Calculated properties

According to r2SCAN+rVV10, the Al5NiPdSr(100) surface in Imm2, no. 44 (10.1-Å-thick slab) has a density of electronic states g(E) within roughly 0.2 eV on either side of the Fermi level of 0.533 states/eV per atom.

At the HISS level, the (10-10) surface of Nb4V2Mo3 in P-3m1 (7.8 Å film) shows a density of electronic states g(E) within roughly 0.2 eV on either side of the Fermi level of 0.762 states/eV per atom.

According to r2SCAN, the SnIn5(10-10) surface in R32, no. 155 (6.6-Å-thick slab) has a density of electronic states g(E) within roughly 0.2 eV on either side of the Fermi level of 0.454 states/eV per atom.

According to HSE06, the Ni2PtFe(100) surface in I-4m2, no. 119 (7.3-Å-thick slab) has a density of electronic states g(E) within roughly 0.2 eV on either side of the Fermi level of 0.219 states/eV per atom, a spin polarization near the Fermi level of -23.21 % and a maximum atom-resolved spin moment of 3.529 μ_B.